DFT results

[r2SCAN+U] Cu3WO6 (space group Pa-3, no. 205): largest spin moment within a sphere = 0.68 μB, best other order less best altermagnet = -2.7 meV per magnetic atom
[r2SCAN] MoNi6Pd (space group P4/mmm, no. 123): largest spin moment within a sphere = 0.66 μB
[r2SCAN] Cr2Zn9Ga3 (space group P-3m1): largest spin moment within a sphere = 2.49 μB
[r2SCAN+U+rVV10] Fe3Sb2O4Br4 (space group Cmce, no. 64): largest spin moment within a sphere = 3.30 μB, mean spin splitting in the top 1 eV of filled states = 0.008 eV, mean spin splitting in the bottom 1 eV of empty states = 0.001 eV, best other order less best altermagnet = 0.2 meV per magnetic atom
[r2SCAN] MgCrIr2 (space group P4/mmm, no. 123): largest spin moment within a sphere = 2.42 μB
[r2SCAN+U+rVV10] KTlMnBr4 (space group P21/m, no. 11): largest spin moment within a sphere = 4.39 μB
[r2SCAN] VCr2Rh9 (space group P4/mmm, no. 123): largest spin moment within a sphere = 2.86 μB
[r2SCAN+rVV10] La6FeTe2 (space group P-62m, no. 189): largest spin moment within a sphere = 2.54 μB